DFT results

When the reaction SiHCl3* → SiCl3* + H* on Co/Si-terminated CoSi(100) precovered with 7.7 O per nm² (1.17 nm² cell) is calculated with harmonic transition-state theory on rev-vdW-DF2 (remark: this method missed its lab check on clean surfaces' barriers; the layer has a lower arrangement that the search missed; the surface itself rearranges; counts from the reactant's rearranged layer; the barrier may be too low, as DFT didn't follow the whole path), the log10 of the reaction probability per collision from the gas (300 °C, if the layer doesn't block it) is 0.0.